First-principles data

Formula, Case, Method, Remark, Result
Ta(NH2)F2* → Ta(HF)(NH)F* on the N-terminated ε-TaN(10-11) surface, -, rev-vdW-DF2, this method puts whole depositions too far uphill, ΔE of reaction with adsorbates at infinite separation 1.60 eV
Si(001)-(2×1) with all other surface sites capped by Cl, "reaction PH3(g) → PH2* + H* (dissociative adsorption) at the two atoms of one dimer (bare Si and bare Si), cell cross-section 2.36 nm² parallel to the surface", rev-vdW-DF2//r2SCAN+rVV10, r2SCAN+rVV10 missed its lab check on barriers, barrier height referenced to the adsorbed state 0.67 eV; E_TS − E(separated reactants) -0.68 eV; reverse reaction barrier 1.64 eV
"Al substituting for Si in a stack of amorphous SiO2 sandwiched between TiN(001) electrodes, with 1.7 nm⁻² of excess O", "interface #1, 2.1 Å from the electrode's outermost atomic layer, first shell of 1 N and 3 O, 8.6×10¹³/cm²", LAK, one site in one model, "number of electrons the electrode gains from the defect, from Bader analysis -0.59; charge state of the Al atom by Bader charge partitioning 2.57 e"
gas-phase dissociative electron attachment e⁻ + SiMe(CF3) → SiMe⁻ + CF3, -, B2GP-PLYP-D3(BJ)//ωB97X-D3(BJ), not checked against measurements, 0 K thermochemical limit for the reaction 2.30 eV
gas-phase dissociative ionization e⁻ + SiCl3(NHMe) → SiCl3⁺ + NHMe + 2 e⁻, -, B2GP-PLYP-D3(BJ)//ωB97X-D3(BJ), not checked against measurements, 0 K thermochemical limit for the reaction 12.25 eV
W(110)/w-AlN(0001)/W(110) capacitor in short circuit, "8 cation planes thick, bcc W strained to fit the film, abrupt single-domain model, polarized from bottom to top, with one N moved from the film's outermost layer into the electrode at the bottom interface, one per 42 Å², neutral cell", PBEsol on r2SCAN+rVV10 geometries, not checked against measurements, reaction energy for nitrogen transfer from the film into the electrode 3.05 eV
gaseous GeBrI3⁺, "doublet, rearranged, cation of: bromotriiodogermane", ωB97X-D3(BJ), -, lowest Hirshfeld spin population on a single I atom -0.01; highest I Hirshfeld spin population 0.50
amorphous HfO2 with 6.7 OH groups/nm², "C atom (bonded to 2 H, N and C) of intact adsorbed BuNH2, surface coverage 0.84 nm⁻²", HSE06 ΔSCF on r2SCAN+rVV10 geometries, "not checked against measurements; one small patch, and a learned potential made the glass", "core-level C 1s binding-energy shift (relative to C bonded to 2 H, N and C in gaseous BuNH2) -0.57 eV"
the first transition state in the aqueous cleavage of the Si-C bond of Si(OSiH3)(OH)2-CH3 (a cluster model of a low-k organosilicate) by acid hydrolysis with H3O⁺, "3 further explicit waters, etchant at 1 mol/L, dissociative path; at this point: Si-C breaks and H transfer", ωB97M-V/SMD//B3LYP-D4, -, Wiberg bond index of the Si–C bond to the leaving group 0.45; IAO atomic charge at the Si centre 1.93 e; IAO partial charge of the leaving carbon atom -0.92 e
non-crystalline In–Ga–Zn oxide with [In]:[Ga]:[Zn] = 2:3:1, "Ga atom (neighbours O at 1.80, 1.87 and 2.09 Å; nearest metal Zn at 3.10 Å; 1.73 Å from the defect) with the most spin in its sphere at an O vacancy (charge +1; the missing O was bonded to 1 In and 2 Ga; nearest metals Ga at 1.7 Å, In at 2.1 Å, Ga at 2.3 Å, Ga at 3.2 Å and Ga at 3.7 Å)", HSE06 on r2SCAN geometries, not checked against measurements; a learned potential made the glass; this method's Ga and In couplings were 30 to 70% too small in two measured radicals; the isotropic part lacks core polarization; this form is never the stable one in HSE06, Fermi contact term of the ⁶⁹Ga nucleus 2623 MHz; smallest-magnitude ⁶⁹Ga A-tensor principal value 2552 MHz; ⁶⁹Ga hyperfine principal value (intermediate in magnitude) 2554 MHz; ⁶⁹Ga HFC tensor principal value of greatest magnitude 2762 MHz
o-Hf0.5Zr0.5O2 layer with TiN(111) contacts on both sides and a surplus of 5.6 O atoms per nm², "interstitial O (2.6 Å into the electrode from the electrode's outer plane that the polarization points towards; nearest its centre are O at 0.0 Å, Ti at 1.9 Å and Ti at 1.9 Å) in a stack", PBEsol on r2SCAN geometries, atoms' shifts narrowly missed their lab check; one small model of the interface; the oxide has a head-to-head domain wall, "initial-state Ti 2p BE shift due to the defect for the atom with the 3rd highest of 3 distinct values 1.9 Å from its center -0.03 eV; defect-induced chemical shift of the titanium 2p binding energy (initial state, one atom, 2nd highest value among 3 environments at 1.9 Å from the defect centre) 0.03 eV; defect-induced initial-state Ti 2p binding-energy shift for one atom 1.9 Å from the defect center (highest value among 3 site types at that distance) 0.21 eV; defect-induced initial-state ΔE_B(Ti 2p) for one atom at a distance of 2.0 Å from the defect center 0.42 eV; initial-state N 1s BE shift due to the defect for the atom with the lower of 2 distinct values 2.2 Å from its center -1.03 eV; defect-induced initial-state N 1s binding-energy shift averaged over 2 atoms 2.2 Å from the defect center (higher-valued of 2 site types at that distance) -0.34 eV"
I⁺ fragment ion production via e⁻ + AsI3 → AsI2 + I⁺ + 2e⁻ in the gas phase, -, ωB97M-V//ωB97X-D3(BJ), not checked against measurements, 0 K thermochemical limit for the reaction 12.08 eV